1. Nb14TaZn [P4/mmm, No. 123]: r²SCAN reflectance (450 nm) 53 %, reflectance (550 nm) 64 %, reflectance (633 nm) 69 %, reflectance (650 nm) 70 %